With MACE-MPA-0 (machine-learned potential), we obtain for AuAg4Zn4 in #139 (remark: doubtful: it relaxed to a cell whose proportions differ from the given one's by over 8%) a lowest ω_opt(Γ) (< 0 if imaginary) of 30.73 cm-1.
Calculations on MnRh2WO8 in P2/m with MACE-MPA-0 (machine-learned potential) yield a lowest ω_opt(Γ) (< 0 if imaginary) of 116.0 cm-1.
Calculations on Na3PuO4 in #69 (+2.4% (001) biaxial strain) with DFT-PBEsol yield a lowest ω_opt(Γ) (< 0 if imaginary) of 29.79 cm-1.
Calculations on AgTl5 in #140 with HSE12s yield a lowest ω_opt(Γ) (< 0 if imaginary) of 16.39 cm-1.
Calculations on Nb2Br7Cl in Cm with rVV10 yield a lowest ω_opt(Γ) (< 0 if imaginary) of 39.49 cm-1.
Calculations on UZnGa in #194 with DFT-r2SCAN (remark: doubtful) yield a lowest ω_opt(Γ) (< 0 if imaginary) of 48.03 cm-1.
Calculations on PbMoSe4 in P-1 with PET-OMat-S (machine-learned potential) (remark: doubtful: it relaxed to a cell whose proportions differ from the given one's by over 8%) yield a lowest ω_opt(Γ) (< 0 if imaginary) of 27.90 cm-1.
With PET-OMat-S (machine-learned potential), we obtain for MgCu5Sn in #123 a lowest ω_opt(Γ) (< 0 if imaginary) of 76.54 cm-1.
Calculations on Fe9Ge in #12 with MACE-MPA-0 (machine-learned potential) yield a lowest ω_opt(Γ) (< 0 if imaginary) of 136.8 cm-1.
With rVV10, we obtain for CO2 (carbon dioxide) in #136 (0.5 GPa) a lowest ω_opt(Γ) (< 0 if imaginary) of 109.8 cm-1.
Calculations on SnSi4O9 in C2 with DFT-PBEsol yield a lowest ω_opt(Γ) (< 0 if imaginary) of 72.57 cm-1, a mean clamped-ion dielectric constant of 3.576 and an isotropically averaged refractive index n(λ → ∞) of 1.891.
Calculations on VMnIrRh in #47 with PET-OMat-S (machine-learned potential) yield a lowest ω_opt(Γ) (< 0 if imaginary) of 117.6 cm-1.